Computed values

| crystal | symmetry | theory | interband ε2 (0.5 eV) | interband ε2 (0.75 eV) | interband ε2 (1 eV) | interband ε2 (1.25 eV) | interband ε2 (1.5 eV) | interband ε2 (2 eV) |
|---|---|---|---|---|---|---|---|---|
| Ga1 In4 Sr5 | No. 123 | r2SCAN meta-GGA | 22 | 15 | 13 | 19 | 17 | 8.3 |